Simulation summary

Calculations on Si on As's site with added H near the interface of Al2O3 on As-terminated In0.5Ga0.5As(001) (3.8 Å into the In0.5Ga0.5As from interface 1, the upper As-terminated (001) face of In0.5Ga0.5As against Al2O3) with HSE06 (remark: one site in one model; shallow levels aren't counted) yield a charge state with the lowest formation energy at every Fermi level in the In₀.₅Ga₀.₅As gap of 0.00 e.